DFT results

When an O interstitial defect (O_i) in 4H-SiC in P6_3mc (4H structure, net charge -2) is calculated with HSE06 hybrid DFT, the dNN(O–Si) is 1.77 angstrom, the O–Si stretching force constant for the nearest Si atom is 7.4 eV/Å², the distance from O to each of its 2nd to 4th closest Si neighbours is 1.79 angstrom, the bond-stretching force constant between oxygen and each of its 2nd to 4th closest silicon atoms is 5.4 eV/Å², the distance between O and its 3 nearest C neighbours is 2.30 angstrom and the O–C bond-stretching stiffness for each of the 3 C atoms closest to O is 9.2 eV/Å².
We ran ωB97X-D3(BJ) on gaseous Ru(C2H5)(CH3O)(CO)2 and found that its net dipole moment is 1.44 D.
When the surface reaction CH2CHCC_ads → CHCHCC_ads + H_ads on single-crystal Cu(111) is calculated with harmonic transition-state theory on r2SCAN+rVV10//rev-vdW-DF2 (remark: the same calculation in rev-vdW-DF2 missed its lab check on barriers), the log10 of the forward rate constant in s⁻¹ at 200 °C is 3.2, the log10 of the forward rate constant in s⁻¹ at 300 °C is 4.7, the log10 of the forward rate constant in s⁻¹ at 400 °C is 5.8 and the log10 of the reverse rate coefficient in s⁻¹ per surface site at 300 °C, for unit coverages of the reacting species is 6.5.
When an O atom (neighbours In at 2.16 Å (which has 6 O), In at 2.18 Å (6 O), In at 2.19 Å (6 O); 3.76 Å from the defect) at an O vacancy (charge 0; the missing O was bonded to 2 Ga and 1 Zn; nearest metals Zn at 1.4 Å, Ga at 1.6 Å, Ga at 2.6 Å, Ga at 3.2 Å and Zn at 3.5 Å) in InGaZnO4 (amorphous, quench rate = 3 K/ps) (broadening width 1 eV, energies corrected to reproduce the experimental peak in ZnO) is calculated with LAK with a full core hole on r2SCAN geometries (remark: such values missed their lab check; a learned potential made the glass), the E_onset (O K-edge, σ = 0.25 Mb) is 531.00 eV, the intensity-weighted mean energy of the O K-edge absorption (528–548 eV) is 537.94 eV, the O K-edge XANES peak energy (peak 1 of 2) is 532.5 eV and the absorption peak position E_peak at the O K edge (peak 2 of 2) is 537.4 eV.